Calculated properties

We ran HSE12s on B3N2As [No. 119] (at 2.5 GPa) and found that its calculated smallest direct gap is 1.951 eV.

When Zn2SO [No. 115] is calculated with r2SCAN meta-GGA (remark: doubtful), the mean lattice thermal conductivity at 300 K is 18.02 W/(m K).

When Sc3Co6CdIn2 [C2/m] is calculated with GGA-PBEsol, the volume is 14.3 Å³ per atom.

When Ba2Ga3Si [P-6m2] is calculated with GGA-PBEsol (remark: doubtful), the Drude plasma energy (along c) is 1.218 eV and the resistivity times mean free path, ρλ (along c) is 132.6 10⁻¹⁶ Ω m².

When BiSBr [No. 156] is calculated with RS-DDH+SOC, the calculated band gap is 1.71 eV. In experiments on BiSBr (Pnma), the optical gap is 1.96 eV (optical absorption).

We ran WC on RuGa2 [No. 70] (+0.75% biaxial strain in the (001) plane) and found that its energy relative to the unstrained cell is 1.411 meV/atom and its mean in-plane stress, positive in tension is 2.100 GPa.

We ran r2SCAN meta-GGA on NbMo3 [Fm-3m] and found that its density of states within about 0.2 eV of the Fermi level is 0.507 states/eV per atom, its mean Fermi velocity is 7.091 10⁵ m/s, its Drude plasma energy (mean over directions) is 7.773 eV and its resistivity times mean free path, ρλ (mean over directions) is 6.957 10⁻¹⁶ Ω m².

When Au3TaS4 [No. 215] is calculated with r2SCAN meta-GGA (remark: without LO-TO splitting), the highest zone-center phonon is 382 cm⁻¹.

When AuIrSe2 [R-3m] is calculated with r2SCAN meta-GGA, the hole mass (harmonic mean over directions) is 0.669 m_e.

When TiNbAu [No. 164] is calculated with RPA@r²SCAN, the formation energy is -0.24 eV per atom.

When TlAsSe2 [R3m] (on the lattice of TlAsTe2) is calculated with HSE06 hybrid DFT, the calculated band gap is 0.84 eV.

We ran HSE06+BSE on ZrSiO4 [No. 141] (+2% biaxial strain in the (110) plane) and found that its binding energy of the lowest direct exciton is 0.884 eV, its energy of the lowest bright exciton is 5.761 eV and its refractive index at 589 nm with excitons is 2.046. Measurements on unstrained ZrSiO4 (zircon, I41/amd) find a refractive index of 1.923 (at 589.3 nm, 293 K).

We ran PET-OMat-S (machine-learned potential) on MgWRh2 [No. 123] (remark: without LO-TO splitting) and found that its highest zone-center phonon is 293 cm⁻¹.

When BaIrGe3 [No. 107] is calculated with r2SCAN meta-GGA, the volume is 21.3 Å³ per atom.

We ran r²SCAN+rVV10 on ScCo4Zn [No. 216] (+4.5% uniaxial strain along [111], other dimensions held) and found that its calculated band gap is 0.00 eV.

We ran r2SCAN meta-GGA on Li2AgBiBr6 [R3] and found that its volume is 27.6 Å³ per atom.

When La2Rh [Fm-3m] is calculated with r2SCAN meta-GGA (remark: without LO-TO splitting), the highest zone-center phonon is 95 cm⁻¹.

When Sr2Mg2SiGe [No. 99] is calculated with PET-MAD-S 1.6 (machine-learned potential), the shear modulus (Hill average) is 34.15 GPa, the Young's modulus (Hill average) is 81.37 GPa, the elastic constant C11 is 97.71 GPa, the elastic constant C12 is 13.04 GPa, the elastic constant C13 is 27.03 GPa and the elastic constant C33 is 67.54 GPa.

When Rb3K2I5 [Immm] is calculated with DFT-LDA, the hole mass (harmonic mean over directions) is 0.882 m_e.

We ran r2SCAN meta-GGA on RbLiS [No. 216] and found that its calculated band gap is 2.72 eV.

When Pb2CdSnTe4 [No. 160] is calculated with GGA-PBEsol, the lattice constant a is 4.464 Å, the lattice constant c is 43.34 Å, the density is 7.700 g/cm³ and the mean distance to the nearest neighbour is 3.119 Å.

When Ni3CuSn2 [No. 191] is calculated with SevenNet-l3i5 (machine-learned potential), the lowest optical phonon at the zone centre (negative if imaginary) is 80.73 cm⁻¹.

We ran HSE06 hybrid DFT on LaYInCd [No. 216] and found that its formation energy is -0.53 eV per atom.

We ran GGA-PBEsol on RbMg2BO3Br2 [No. 155] and found that its bulk modulus is 31 GPa.

We ran DFT-LDA on TiNiCoAl [No. 216] and found that its formation energy is -0.66 eV per atom.

When CaPtPb2O6 [No. 65] (+3% uniaxial strain along [100]) is calculated with r2SCAN meta-GGA (remark: without LO-TO splitting), the highest zone-center phonon is 608 cm⁻¹.

When BaLi2SiTe3Se [Cm] is calculated with vdW-DF2, the calculated smallest direct gap is 0.934 eV.

We ran HSE06 hybrid DFT on BaCa3Zn2 [P4mm] (remark: doubtful) and found that its density of states within about 0.2 eV of the Fermi level is 0.831 states/eV per atom.

When Pt5ZnAl2 [Cmmm] is calculated with r2SCAN meta-GGA, the phonon-limited resistivity at 300 K is 20.8 μΩ cm.

We ran PET-MAD-S 1.6+D3(BJ) (machine-learned potential) on Li2AlF5 [No. 123] and found that its formation energy is -3.27 eV per atom.

When GaAl2B2N5 [R3m] is calculated with mTASK, the electron effective mass is 0.38 electron masses.

We ran HSE06+BSE on SrBaSeTe [No. 160] and found that its refractive index at 589 nm with excitons is 2.750.